First-principles data

HfO2 [Pbca], wavelength: 213, thickness: 1200, diameter: 40, bias: 3, gap: HSE06, bands: semilocal / AMSET (on r²SCAN's bands) / μ$_{e}$ in the photodiode: 22.4 cm²/Vs / photodiode hole mobility μ$_{h}$: 11.2 cm²/Vs
NaSbTeO$_{6}$ [#150], wavelength: 248, thickness: 2000, diameter: 80, bias: 5, gap: HSE06, bands: semilocal, shift: 0.97 / AMSET (on r²SCAN's bands) (remark: with an input set by hand) / μ$_{e}$ in the photodiode: 99.2 cm²/Vs / photodiode hole mobility μ$_{h}$: 1.7 cm²/Vs
BiSbSe3 [Pnma] / AMSET (on HSE06's bands) / μ$_{e}$ in the photodiode: 47.5 cm²/Vs / photodiode hole mobility μ$_{h}$: 7.9 cm²/Vs
orpiment (arsenious sulfide) / AMSET (on r²SCAN's bands) / μ$_{e}$ in the photodiode: 15.5 cm²/Vs / photodiode hole mobility μ$_{h}$: 22.0 cm²/Vs
Zn4Ge3Se10 [I-42d] / AMSET (on r²SCAN's bands) / μ$_{e}$ in the photodiode: 76.6 cm²/Vs / photodiode hole mobility μ$_{h}$: 22.2 cm²/Vs
In3PS3 [C2221], wavelength: 355, thickness: 2000, diameter: 50, bias: 3, gap: HSE06, bands: semilocal / AMSET (on r²SCAN's bands) / μ$_{e}$ in the photodiode: 160.7 cm²/Vs / photodiode hole mobility μ$_{h}$: 6.1 cm²/Vs
Y$_{3}$O$_{3}$N [#166], wavelength: 266, thickness: 1000, diameter: 30, bias: 2, gap: HSE06, bands: semilocal / AMSET (on r²SCAN's bands) / μ$_{e}$ in the photodiode: 73.9 cm²/Vs / photodiode hole mobility μ$_{h}$: 21.0 cm²/Vs